Simulation summary

Crystal & System & Functional & Remark & A_iso(⁶⁹Ga) [MHz] & ⁶⁹Ga principal hyperfine coupling (smallest in magnitude) [MHz] & ⁶⁹Ga HFC tensor principal value of intermediate magnitude [MHz] & ⁶⁹Ga hyperfine principal value (largest in magnitude) [MHz] \\
\hline
amorphous InGaZnO4 of low density (4.75 g/cm³) & Ga atom (neighbours O at 1.81, 1.84 and 1.85 Å; H at 1.82 Å; nearest metal Zn at 3.17 Å; 1.82 Å from the defect) with the most spin in its sphere at an O vacancy holding two H (charge +1; as H2; the missing O was bonded to 2 In, 1 Ga and 1 Zn; nearest metals Zn at 2.2 Å, Ga at 2.3 Å, In at 2.6 Å, In at 2.6 Å and Ga at 3.2 Å) & HSE06 on r2SCAN geometries & not checked against measurements; a learned potential made the glass; this method's Ga and In couplings were 30 to 70% too small in two measured radicals; the isotropic part lacks core polarization; this form is never the stable one in HSE06 & 1451 & 1379 & 1382 & 1590 \\
amorphous In-Ga-Zn oxide (In:Ga:Zn = 4:2:3) & Ga atom (neighbours O at 1.84, 1.85 and 1.85 Å; nearest metal Zn at 3.01 Å; 1.9 Å from the defect) with the most spin in its sphere at an O vacancy (charge +1; the missing O was bonded to 1 In, 1 Ga and 2 Zn; nearest metals Ga at 1.9 Å, Zn at 2.2 Å, Zn at 2.2 Å, In at 2.9 Å and Ga at 3.2 Å) & HSE06 on r2SCAN geometries & not checked against measurements; a learned potential made the glass; this method's Ga and In couplings were 30 to 70% too small in two measured radicals; the isotropic part lacks core polarization; this form is never the stable one in HSE06 & 1295 & 1230 & 1232 & 1421 \\
amorphous InGaO_x (In/Ga = 1/2) & Ga atom (neighbours O at 1.77, 1.87, 1.90 and 1.97 Å; nearest metal Ga at 2.65 Å; 4.18 Å from the defect) at an O vacancy (charge +1; the missing O was bonded to 2 In and 2 Ga; nearest metals Ga at 1.8 Å, In at 2.1 Å, In at 2.2 Å, Ga at 2.5 Å and Ga at 3.8 Å) & LAK on r2SCAN geometries & not checked against measurements; a learned potential made the glass; the isotropic part lacks core polarization; this form is never the stable one in HSE06 & 46.8 & 44.3 & 44.4 & 51.7 \\
amorphous In-Ga oxide (In:Ga = 1:5) & Ga atom (neighbours O at 1.84, 1.88 and 1.88 Å; nearest metal Ga at 2.80 Å; 1.82 Å from the defect) with the most spin in its sphere at an O vacancy (charge +1; the missing O was bonded to 1 In and 2 Ga; nearest metals Ga at 1.8 Å, Ga at 2.0 Å, In at 2.1 Å, Ga at 3.6 Å and Ga at 3.6 Å) & HSE06 on r2SCAN geometries & not checked against measurements; a learned potential made the glass; this method's Ga and In couplings were 30 to 70% too small in two measured radicals; the isotropic part lacks core polarization; this form is never the stable one in HSE06 & 1821 & 1756 & 1758 & 1950 \\
amorphous Ga-Zn oxide (Ga:Zn = 1:1) & Ga atom (neighbours O at 1.86, 1.88 and 1.94 Å; nearest metal Zn at 2.77 Å; 3.88 Å from the defect) with the most spin in its sphere at an O vacancy holding one H (charge 0; as H on metal; the missing O was bonded to 1 Ga and 3 Zn; nearest metals Zn at 2.0 Å, Zn at 2.0 Å, Ga at 2.0 Å, Zn at 2.1 Å and Zn at 3.6 Å) & DFT-r2SCAN & not checked against measurements; a learned potential made the glass; this method's Ga and In couplings were 30 to 70% too small in two measured radicals; the isotropic part lacks core polarization; this form is never the stable one in HSE06 & 1954 & 1890 & 1895 & 2078 \\
a-In–Ga–Zn–O with cation ratio In:Ga:Zn = 1:3:2 & Ga atom (neighbours O at 1.85, 1.88, 1.90, 2.00 and 2.25 Å; nearest metal Zn at 2.88 Å; 3.88 Å from the defect) at an O vacancy (charge +1; the missing O was bonded to 3 Ga; nearest metals Ga at 1.7 Å, Ga at 1.9 Å, Ga at 2.2 Å, Ga at 3.4 Å and Ga at 3.5 Å) & HSE06 on r2SCAN geometries & not checked against measurements; a learned potential made the glass; this method's Ga and In couplings were 30 to 70% too small in two measured radicals; the isotropic part lacks core polarization; this form is never the stable one in HSE06 & 16.3 & 15.4 & 15.7 & 17.6 \\
a-In–Ga–Zn–O with cation ratio In:Ga:Zn = 1:3:6 & Ga atom (neighbours O at 1.82, 1.82 and 1.82 Å; nearest metal Zn at 2.97 Å; 1.83 Å from the defect) with the most spin in its sphere at an O vacancy (charge +1; the missing O was bonded to 1 Ga and 3 Zn; nearest metals Ga at 1.8 Å, Zn at 1.9 Å, Zn at 2.3 Å, Zn at 2.7 Å and Zn at 3.0 Å) & LAK on r2SCAN geometries & not checked against measurements; a learned potential made the glass; the isotropic part lacks core polarization; this form is never the stable one in HSE06 & 1081 & 1018 & 1020 & 1205 \\
amorphous Ga-Zn oxide (Ga:Zn = 5:1) & Ga atom (neighbours O at 1.83, 1.93 and 2.05 Å; nearest metal Ga at 3.18 Å; 1.82 Å from the defect) with the most spin in its sphere at an O vacancy (charge +1; the missing O was bonded to 3 Ga; nearest metals Ga at 1.8 Å, Ga at 2.1 Å, Ga at 2.6 Å, Ga at 3.1 Å and Ga at 3.1 Å) & HSE06 on r2SCAN geometries & not checked against measurements; a learned potential made the glass; this method's Ga and In couplings were 30 to 70% too small in two measured radicals; the isotropic part lacks core polarization; this form is never the stable one in HSE06 & 4409 & 4335 & 4336 & 4557 \\
a-In–Ga–Zn–O with cation ratio In:Ga:Zn = 2:3:1 & Ga atom (neighbours O at 1.88, 1.88 and 1.88 Å; nearest metal Ga at 3.01 Å; 2.19 Å from the defect) with the most spin in its sphere at an O vacancy (charge +1; the missing O was bonded to 2 Ga and 1 Zn; nearest metals Ga at 1.8 Å, Zn at 2.1 Å, Ga at 2.2 Å, Zn at 2.8 Å and Ga at 3.2 Å) & LAK on r2SCAN geometries & not checked against measurements; a learned potential made the glass; it may ionize in a larger cell; the isotropic part lacks core polarization; this form is never the stable one in HSE06 & 2835 & 2769 & 2770 & 2966 \\
amorphous Ga2O3 & Ga atom (neighbours O at 1.93, 1.98, 2.02 and 2.03 Å; nearest metal Ga at 2.72 Å; 1.66 Å from the defect) with the most spin in its sphere at an O vacancy (charge +1; the missing O was bonded to 3 Ga; nearest metals Ga at 1.7 Å, Ga at 1.7 Å, Ga at 2.5 Å, Ga at 3.1 Å and Ga at 3.1 Å) & LAK on r2SCAN geometries & not checked against measurements; a learned potential made the glass; the isotropic part lacks core polarization; this form is never the stable one in HSE06 & 2113 & 2055 & 2057 & 2228 \\
a-In–Ga–Zn–O with cation ratio In:Ga:Zn = 5:1:3 & Ga atom (neighbours O at 1.79, 1.84 and 1.84 Å; nearest metal In at 3.01 Å; 2.13 Å from the defect) with the most spin in its sphere at an O vacancy (charge +1; the missing O was bonded to 2 In, 1 Ga and 1 Zn; nearest metals Ga at 2.1 Å, In at 2.2 Å, In at 2.5 Å, Zn at 2.5 Å and In at 3.5 Å) & HSE06 on r2SCAN geometries & not checked against measurements; a learned potential made the glass; the structure isn't a minimum in HSE06; it may ionize in a larger cell; this method's Ga and In couplings were 30 to 70% too small in two measured radicals; the isotropic part lacks core polarization; this form is never the stable one in HSE06 & 579 & 545 & 547 & 646 \\
a-In–Ga–Zn–O with cation ratio In:Ga:Zn = 1:1:2 & Ga atom (neighbours O at 1.79, 1.81 and 1.82 Å; nearest metal In at 2.85 Å; 1.85 Å from the defect) with the most spin in its sphere at an O vacancy (charge +1; the missing O was bonded to 1 In and 2 Ga; nearest metals Ga at 1.8 Å, In at 2.3 Å, Ga at 3.0 Å, Zn at 3.1 Å and Ga at 3.4 Å) & DFT-r2SCAN & not checked against measurements; a learned potential made the glass; it may ionize in a larger cell; this method's Ga and In couplings were 30 to 70% too small in two measured radicals; the isotropic part lacks core polarization; this form is never the stable one in HSE06 & 1072 & 1024 & 1026 & 1167 \\